Within r2SCAN meta-GGA, VW2B4 [Immm] is found to have a largest atomic magnetic moment of 0.46 μ_B, a net magnetization of 0.00 T, a magnitude of the spin polarization at the Fermi level of 0.00 % and a magnetic energy difference ΔE = E$_{other}$ − E$_{FM}$ (lowest-energy other order) of -9 meV per magnetic atom.
orthorhombic chromium(III) vanadate was studied in HSE06 hybrid DFT, where its largest atomic magnetic moment equals 2.42 μ_B, its net magnetization equals 0.00 T and its magnetic energy difference ΔE = E$_{other}$ − E$_{FM}$ (lowest-energy other order) equals -9 meV per magnetic atom. Experiment gives it an ordered moment of 2.1 μB (for Cr, 4.2 K).
Within r2SCAN meta-GGA, BaRu2O6 [P-31m] is found to have a largest atomic magnetic moment of 1.38 μ_B, a net magnetization of 0.00 T and a magnetic energy difference ΔE = E$_{other}$ − E$_{FM}$ (lowest-energy other order) of -254 meV per magnetic atom.
tetragonal strontium nickel vanadium oxide (SrNi$_{2}$V$_{2}$O$_{8}$) [I4$_{1}$cd] was studied in r2SCAN+U, where its largest atomic magnetic moment equals 1.68 μ_B, its net magnetization equals 0.00 T and its magnetic energy difference ΔE = E$_{other}$ − E$_{FM}$ (lowest-energy other order) equals -15 meV per magnetic atom.
monoclinic Cu$_{2}$CoSiO$_{5}$ [C2/c] was studied in r2SCAN+U, where its largest atomic magnetic moment equals 2.59 μ_B, its net magnetization equals 0.00 T and its magnetic energy difference ΔE = E$_{other}$ − E$_{FM}$ (lowest-energy other order) equals -22 meV per magnetic atom.
Within r2SCAN meta-GGA, tetragonal Mo$_{5}$Mn intermetallic [P4/mmm] is found to have a largest atomic magnetic moment of 3.12 μ_B, a net magnetization of 0.25 T, a magnitude of the spin polarization at the Fermi level of 18 % and a magnetic energy difference ΔE = E$_{other}$ − E$_{FM}$ (lowest-energy other order) of 54 meV per magnetic atom.
Within r2SCAN meta-GGA, Mn6Ga2C [Fm-3m] is found to have a largest atomic magnetic moment of 3.04 μ_B, a net magnetization of 0.00 T, a magnitude of the spin polarization at the Fermi level of 0.00 % and a magnetic energy difference ΔE = E$_{other}$ − E$_{FM}$ (lowest-energy other order) of -51 meV per magnetic atom.
Within r2SCAN+U, orthorhombic strontium copper oxide (SrCu$_{3}$O$_{4}$) [Cmmm] is found to have a largest atomic magnetic moment of 0.63 μ_B and a net magnetization of 0.00 T.
monoclinic iron boride (Fe$_{5}$B$_{2}$) [C2/c] was studied in vdW-DF-cx, where its largest atomic magnetic moment equals 2.13 μ_B, its net magnetization equals 1.68 T, its magnitude of the spin polarization at the Fermi level equals 31 % and its magnetic energy difference ΔE = E$_{other}$ − E$_{FM}$ (lowest-energy other order) equals 71 meV per magnetic atom.
Within r2SCAN+U, Cs2CoO3 [Cmce] is found to have a largest atomic magnetic moment of 2.84 μ_B, a net magnetization of 0.00 T and a magnetic energy difference ΔE = E$_{other}$ − E$_{FM}$ (lowest-energy other order) of -243 meV per magnetic atom.
francisite-type YCu$_{3}$O$_{2}$(SeO$_{3}$)$_{2}$Cl was studied in r2SCAN+U (remark: the magnetic order is undecided), where its largest atomic magnetic moment equals 0.70 μ_B, its net magnetization equals 0.17 T and its magnetic energy difference ΔE = E$_{other}$ − E$_{FM}$ (lowest-energy other order) equals 0.0 meV per magnetic atom.
Within r2SCAN meta-GGA, tetragonal Fe$_{4}$Ni$_{5}$ intermetallic [I4/mmm] is found to have a largest atomic magnetic moment of 2.96 μ_B, a net magnetization of 1.73 T, a magnitude of the spin polarization at the Fermi level of 56 % and a magnetic energy difference ΔE = E$_{other}$ − E$_{FM}$ (lowest-energy other order) of 17 meV per magnetic atom.
orthorhombic Ce$_{3}$Os intermetallic [Pnma] was studied in r2SCAN meta-GGA, where its largest atomic magnetic moment equals 0.95 μ_B, its net magnetization equals 0.36 T, its magnitude of the spin polarization at the Fermi level equals 49 % and its magnetic energy difference ΔE = E$_{other}$ − E$_{FM}$ (lowest-energy other order) equals 8 meV per magnetic atom.
Co2FeGa [Fm-3m] was studied in r2SCAN meta-GGA, where its largest atomic magnetic moment equals 2.95 μ_B, its net magnetization equals 1.32 T, its magnitude of the spin polarization at the Fermi level equals 6 % and its magnetic energy difference ΔE = E$_{other}$ − E$_{FM}$ (lowest-energy other order) equals 149 meV per magnetic atom. Experiment gives Co2FeGa (Fm-3m) a saturation moment per atom of 1.29 μB (at 4.2 or 5 K).
Within r2SCAN meta-GGA, Sc2MnH6 [Fm-3m] is found to have a largest atomic magnetic moment of 0.23 μ_B, a net magnetization of 0.11 T, a magnitude of the spin polarization at the Fermi level of 60 % and a magnetic energy difference ΔE = E$_{other}$ − E$_{FM}$ (lowest-energy other order) of 26 meV per magnetic atom.
Within r2SCAN meta-GGA, tetragonal zirconium chromium antimonide (Zr$_{5}$CrSb$_{2}$) [I4/mcm] is found to have a largest atomic magnetic moment of 2.84 μ_B, a net magnetization of 0.00 T, a magnitude of the spin polarization at the Fermi level of 0.00 % and a magnetic energy difference ΔE = E$_{other}$ − E$_{FM}$ (lowest-energy other order) of -79 meV per magnetic atom.